Computed values

the Σ5 (310)[001] symmetric tilt grain boundary in rock-salt TiN
functional: RPBE
remark: not checked against measurements
grain boundary energy: 1.685 J/m²

Σ17(410)[001] symmetric tilt grain boundary of fcc aluminum
functional: PBEsol
remark: the same calculation in r2SCAN missed its lab check
grain boundary energy: 0.562 J/m²